formula & system & method & remark & result \\
\hline
Ge + Ba system (two neutral atoms in free space) & lowest electronic state found, relative to the separate atoms & scalar-relativistic MP2 & not checked against measurements & interaction energy (1.5 Å apart) 29.06 eV; interaction energy (1.6 Å apart) 19.45 eV; interaction energy (1.8 Å apart) 8.304 eV; interaction energy (2 Å apart) 3.075 eV; interaction energy (2.2 Å apart) 0.718 eV; interaction energy (2.4 Å apart) -0.196 eV \\
Ag + Os system (two neutral atoms in free space) & lowest electronic state found, relative to the separate atoms & scalar-relativistic LDA & not checked against measurements & interaction energy (0.9 Å apart) 418.6 eV; interaction energy (1 Å apart) 255.0 eV \\
Si + Rb system (two neutral atoms in free space) & lowest electronic state found, relative to the separate atoms & scalar-relativistic ωB97M-V & not checked against measurements & interaction energy (0.2 Å apart) 9748.8 eV; interaction energy (0.25 Å apart) 6038.1 eV; interaction energy (0.3 Å apart) 3928.6 eV; interaction energy (0.35 Å apart) 2688.8 eV; interaction energy (0.4 Å apart) 1927.1 eV; interaction energy (0.45 Å apart) 1430.1 eV \\
Rh + Cs system (two neutral atoms in free space) & lowest electronic state found, relative to the separate atoms & scalar-relativistic PBE0 & not checked against measurements & interaction energy (1.4 Å apart) 41.91 eV; interaction energy (1.5 Å apart) 25.61 eV; interaction energy (1.6 Å apart) 15.11 eV; interaction energy (1.8 Å apart) 4.055 eV; interaction energy (2 Å apart) -0.141 eV; interaction energy (2.2 Å apart) -1.347 eV \\
an isolated pair of neutral Xe atoms & lowest electronic state found, relative to the separate atoms & scalar-relativistic r2SCAN & this method missed its lab check on noble gases' repulsion below 80 eV & interaction energy (0.35 Å apart) 10358.9 eV; interaction energy (0.4 Å apart) 7232.9 eV; interaction energy (0.45 Å apart) 5189.4 eV; interaction energy (0.5 Å apart) 3816.1 eV; interaction energy (0.6 Å apart) 2115.2 eV; interaction energy (0.7 Å apart) 1283.5 eV \\
an isolated pair of neutral Be and Os atoms & lowest electronic state found, relative to the separate atoms & scalar-relativistic PBE0 & not checked against measurements & interaction energy (0.45 Å apart) 661.7 eV; interaction energy (0.5 Å apart) 482.1 eV; interaction energy (0.6 Å apart) 270.2 eV \\
F + As system (two neutral atoms in free space) & lowest electronic state found, relative to the separate atoms & scalar-relativistic ωB97M-V & not checked against measurements & interaction energy (1 Å apart) 37.86 eV; interaction energy (1.1 Å apart) 19.28 eV; interaction energy (1.2 Å apart) 8.504 eV; interaction energy (1.3 Å apart) 2.329 eV; interaction energy (1.4 Å apart) -1.137 eV; interaction energy (1.5 Å apart) -2.999 eV \\
Se + Os system (two neutral atoms in free space) & lowest electronic state found, relative to the separate atoms & scalar-relativistic CCSD(T) & not checked against measurements; lacks spin-orbit coupling, which matters here & interaction energy (1.8 Å apart) 0.307 eV; interaction energy (2 Å apart) -2.631 eV \\